Task: estimate the r²SCAN+rVV10 result for the etch step (*O)3Si(CH3) + H2O(g) → (*O)2Si(CH3)(OH) + *OH (H2O breaking the Si-O back bond) on a-SiO₂ with a surface Si-CH₃ concentration of 4.1 × 10¹⁴ cm⁻² (reaction site: Si, initial bonds to O: 1.62, 1.64 and 1.67 Å, to C: 1.85 Å, bond broken: 1.62 Å, cell area: 1.45 nm²) (remark: one patch of a glass that a learned potential made; one site of one small amorphous model; charges from the smooth valence density).
Answer: QTAIM charge of the reacting Si atom in the transition state 3.10 e and QTAIM charge of the reacting H atom in the transition state 0.67 e

Q: What does r²SCAN+rVV10 give for the reaction EtOH → OEt* + H* (by O-H scission, opening one of the surface's Si-N bonds; EtOH = ethanol) on β-Si₃N₄(0001) with 6.0 × 10¹⁴ cm⁻² OH and 6.0 × 10¹⁴ cm⁻² NH (1.50 nm² supercell) (remark: the slab has a lower form)?
A: The q_Bader of the reacting Si atom at the transition state is 3.24 e, the q_Bader of the reacting N atom at the transition state is -2.26 e, the q_Bader of the reacting O atom at the transition state is -1.32 e and the q_Bader of the reacting H atom at the transition state is 0.59 e.